Calculated properties

1. amorphous HfO2 bearing 6.7 OH groups per square nanometer, surface O atom (bonded to 3 Hf; 3.9 Å below the adsorbate-free surface's top heavy atom) beside reacted GeCl4 (split into Cl3Ge (on O) and Cl (on Hf)), coverage 0.84 per nm²: HSE06 ΔSCF on r2SCAN+rVV10 geometries (remark: its lab check passed, but had no case like this; one small patch, and a learned potential made the glass; other products may be lower) O 1s core-level binding energy (CLBE, from the surface's pre-adsorption vacuum level, aligned to one measured peak) 534.17 eV, O 1s relative binding energy (substrate line set to zero) -0.18 eV
2. amorphous Ta2O5 bearing 4.7 OH groups per square nanometer, surface O atom (bonded to 2 Ta; 1.9 Å below the adsorbate-free surface's top heavy atom) beside the adsorbed product of the step O-H* + O-Ti(NMe2)3* → (O)2Ti(NMe2)2* + HNMe2 (earlier: Ti(NMe2)4 binds at O-H and loses NMe2 as HNMe2), coverage 0.79 per nm²: HSE06 ΔSCF on r2SCAN+rVV10 geometries (remark: its lab check passed, but had no case like this; one small patch, and a learned potential made the glass; the surface is metastable, as it has a lower form; the product may have lower forms) O 1s core-level binding energy (CLBE, from the surface's pre-adsorption vacuum level, aligned to one measured peak) 534.95 eV, O 1s relative binding energy (substrate line set to zero) -0.36 eV
3. β-Si3N4(0001) with 6.0 Si-H and 6.0 NH per nm², O atom (in HO2; bonded to H and O; donating an H bond to N) of reacted O2 (turned into HO2 (with H from the slab, on Si)), coverage 0.67 per nm²: r2SCAN ΔSCF on r2SCAN+rVV10 geometries (remark: its lab check passed, but had no case like this; other products may be lower; less sure, as electrons probably drifted into a level that the hole pulls down) O 1s core-level binding energy (CLBE, from the surface's pre-adsorption vacuum level, aligned to one measured peak) 537.39 eV
4. α-cristobalite SiO2(101) with 4.9 single silanols per nm², O atom (in ClHO2V; bonded to V) of the adsorbed product of the step O-VOCl2* + H2O → O-VOCl(OH)* + HCl (earlier: VOCl3 binds at O-H and loses Cl as HCl), coverage 0.61 per nm²: r2SCAN ΔSCF on r2SCAN+rVV10 geometries (remark: its lab check passed, but had no case like this; the product may have lower forms) O 1s core-level binding energy (CLBE, from the surface's pre-adsorption vacuum level, aligned to one measured peak) 537.17 eV, O 1s relative binding energy (substrate line set to zero) -0.80 eV, O 1s initial-state shift vs. the substrate line 0.50 eV, final-state (screening) contribution to the O 1s binding energy shift from the substrate line -1.30 eV
5. hydroxylated anatase TiO2(001), with 4.7 terminal OH per nm², surface O atom (bonded to H and 2 Ti; 1.0 Å below the adsorbate-free surface's top heavy atom) beside the adsorbed product of the step O-TiBr3* + H2O → O-TiBr2(OH)* + HBr (earlier: TiBr4 binds at O-H and loses Br as HBr), coverage 0.78 per nm²: PBEsol ΔSCF on r2SCAN+rVV10 geometries (remark: its lab check passed, but had no case like this; the real surface's full reconstruction is left out; the product may have lower forms) O 1s core-level binding energy (CLBE, from the surface's pre-adsorption vacuum level, aligned to one measured peak) 536.97 eV, O 1s relative binding energy (substrate line set to zero) 1.28 eV
6. bare α-Al2O3(0001), surface O atom (bonded to 5 Al; 2.2 Å below the adsorbate-free surface's top heavy atom) beside the adsorbed product of the step CCTBA → CO* + C11H10Co2O5* (CCTBA dissociates at its Co-C bond), coverage 0.73 per nm²: HSE06 ΔSCF on r2SCAN+rVV10 geometries (remark: its lab check passed, but had no case like this; the product may have lower forms) O 1s core-level binding energy (CLBE, from the surface's pre-adsorption vacuum level, aligned to one measured peak) 535.55 eV, O 1s relative binding energy (substrate line set to zero) 0.31 eV
7. Cl-terminated Si(111) (one Cl per top-layer Si atom), O atom (bonded to 2 Si of the surface; one of 2 alike) of reacted RuO4 (split into ClO2Ru (with Cl from the slab, on Si) and 2 × O (on Si)), coverage 0.87 per nm²: PBEsol ΔSCF on r2SCAN+rVV10 geometries (remark: its lab check passed, but had no case like this; other products may be lower) O 1s core-level binding energy (CLBE, from the surface's pre-adsorption vacuum level, aligned to one measured peak) 536.69 eV
8. hydroxyl-covered wurtzite-type ZnO(0001) bearing 5.6 bridge-bonded OH groups per square nanometer, surface O atom (bonded to Zn, and to Si of the adsorbate; accepting an H bond from O; 0.6 Å above the adsorbate-free surface's top heavy atom) beside reacted SiH4 (split into SiH3 (on O) and H (on Zn)), coverage 0.92 per nm²: HSE06 ΔSCF on r2SCAN+rVV10 geometries (remark: its lab check passed, but had no case like this; the slab has an unscreened polarization field; the slab's own field lowers the top's lines by roughly 0.2 eV against the substrate's; other products may be lower) O 1s core-level binding energy (CLBE, from the surface's pre-adsorption vacuum level, aligned to one measured peak) 533.37 eV, O 1s relative binding energy (substrate line set to zero) 0.26 eV
9. (2×2)-O/Ru(0001) (0.25 ML, hcp hollow), surface O atom (bonded to 3 Ru, and to W of the adsorbate; level with the adsorbate-free surface's top heavy atom) beside intact adsorbed WOCl4, coverage 0.99 per nm²: RPBE ΔSCF on r2SCAN+rVV10 geometries (remark: its lab check passed, but had no case like this; at best metastable, as a reacted form is lower) O 1s binding energy (referenced to the Fermi level, calibrated to one measured line) 531.13 eV
10. bare GaN(10-10), O atom (bonded to C, and to Ga of the surface) of intact adsorbed Mo(CO)6, coverage 1.01 per nm²: r2SCAN ΔSCF on r2SCAN+rVV10 geometries (remark: its lab check passed, but had no case like this) O 1s core-level binding energy (CLBE, from the surface's pre-adsorption vacuum level, aligned to one measured peak) 536.89 eV
11. La2O3(0001) (hexagonal, hydroxylated, 10.0 OH/nm²), surface O atom (bonded to 2 La, and to Ta of the adsorbate; level with the adsorbate-free surface's top heavy atom) beside the adsorbed product of the step O-Ta(NMe2)4* + H2O → O-Ta(NMe2)3(OH)* + HNMe2 (earlier: Ta(NMe2)5 binds at O-H and loses NMe2 as HNMe2), coverage 0.83 per nm²: PBEsol ΔSCF on r2SCAN+rVV10 geometries (remark: its lab check passed, but had no case like this; one of several forms of this termination; the surface is metastable, as it has a lower form; the product may have lower forms; a little less sure, as it converged slowly) O 1s core-level binding energy (CLBE, from the surface's pre-adsorption vacuum level, aligned to one measured peak) 532.93 eV
12. clean m-ZrO2(-111), surface O atom (bonded to 3 Zr, and to Hf of the adsorbate; 0.5 Å below the adsorbate-free surface's top heavy atom) beside the adsorbed product of the step Hf(NMe2)3* → Hf(NMe2)2* + NMe2* (earlier: Hf(NMe2)4 dissociates at its bond to NMe2), coverage 0.75 per nm²: HSE06 ΔSCF on r2SCAN+rVV10 geometries (remark: its lab check passed, but had no case like this; the product may have lower forms) O 1s core-level binding energy (CLBE, from the surface's pre-adsorption vacuum level, aligned to one measured peak) 536.07 eV, O 1s relative binding energy (substrate line set to zero) 0.89 eV
13. slab of orthorhombic Hf0.5Zr0.5O2 between the (001) faces of two tungsten electrodes, O atom (bonded to 2 W at 2.05 to 2.18 Å and 2 Hf at 2.14 to 2.21 Å; 3.9 Å from the defect's centre; 1.6 Å into the orthorhombic Hf0.5Zr0.5O2 from the electrode's outer plane that the polarization points towards) at F on O's site (2.1 Å into the orthorhombic Hf0.5Zr0.5O2 from the electrode's outer plane that the polarization points towards) in a stack: PBEsol ΔSCF on r2SCAN geometries (remark: atoms' shifts narrowly missed their lab check; one small model of the interface; the oxide's binding energies are probably too high) O 1s BE (vs. EF, calibrated to one measured line) 531.41 eV
14. amorphous InGaZnO4 bearing 6.9 OH groups per square nanometer, surface O atom (bonded to Ga, and to Al of the adsorbate; accepting an H bond from O; 1.2 Å below the adsorbate-free surface's top heavy atom) beside the adsorbed product of the step O-H* + O-AlEt2* → (O)2AlEt* + C2H6 (earlier: AlEt3 monomer binds at O-H and loses Et as C2H6), coverage 0.86 per nm²: r2SCAN ΔSCF on r2SCAN+rVV10 geometries (remark: its lab check passed, but had no case like this; one small patch, and a learned potential made the glass; the surface is metastable, as it has a lower form; the product may have lower forms) O 1s core-level binding energy (CLBE, from the surface's pre-adsorption vacuum level, aligned to one measured peak) 534.41 eV, O 1s relative binding energy (substrate line set to zero) -0.14 eV, O 1s initial-state shift vs. the substrate line -0.72 eV, final-state (screening) contribution to the O 1s binding energy shift from the substrate line 0.58 eV
15. hydroxyl-covered MgO(111) bearing 13.1 bridge-bonded OH per nm², surface O atom (bonded to H and 3 Mg, and to Zn of the adsorbate; donating an H bond to O; 0.2 Å above the adsorbate-free surface's top heavy atom) beside intact adsorbed ZnEt2, coverage 1.09 per nm²: r2SCAN ΔSCF on r2SCAN+rVV10 geometries (remark: its lab check passed, but had no case like this) O 1s core-level binding energy (CLBE, from the surface's pre-adsorption vacuum level, aligned to one measured peak) 534.27 eV, O 1s relative binding energy (substrate line set to zero) 2.04 eV, O 1s initial-state shift vs. the substrate line 1.77 eV, final-state (screening) contribution to the O 1s binding energy shift from the substrate line 0.27 eV
16. Ir(111), with a quarter layer of O in fcc hollows (2×2), surface O atom (bonded to Ir, and to W of the adsorbate; 0.8 Å above the adsorbate-free surface's top heavy atom) beside reacted WOCl4 (split into Cl3OW (on Ir and O) and Cl (on Ir)), coverage 0.98 per nm²: PBEsol ΔSCF on r2SCAN+rVV10 geometries (remark: its lab check passed, but had no case like this; other products may be lower) O 1s binding energy (referenced to the Fermi level, calibrated to one measured line) 530.53 eV